Simulation summary

1. wurtzite AlN (P63mc), Ga on Al's site next to a vacancy of Al, charge -2, spin 1/2, about Cs symmetry, nucleus: N with 4 Al at 1.89 to 1.90 Å, 2.89 Å from the atom with the most spin, mean of 2 alike: DD-PBE0 on HSE06 geometries isotropic part of the nitrogen-14 hyperfine tensor 3.83 MHz, ¹⁴N dipolar HFCC A_dip (A∥ = A_iso + 2A_dip) 2.07 MHz, e²Qq/h (¹⁴N) -0.07 MHz, local spin population from Voronoi analysis 0.035 electrons
2. h-boron nitride (P63/mmc, #194), nitrogen-on-boron antisite defect next to an aluminum-on-boron substitution (N_B–Al_B), at the measured lattice, charge +1, spin 1/2, about C1 symmetry, nucleus: N with 1 N at 1.38 Å and 2 B at 1.46 to 1.48 Å, 1.38 Å from the atom with the most spin: HSE06 isotropic part of the nitrogen-14 hyperfine tensor 2.21 MHz, ¹⁴N dipolar HFCC A_dip (A∥ = A_iso + 2A_dip) 6.02 MHz, e²Qq/h (¹⁴N) 5.22 MHz, quadrupole asymmetry parameter 0.26, local spin population from Voronoi analysis 0.096 electrons, atomic s spin population ρs (PAW sphere) 0.002 electrons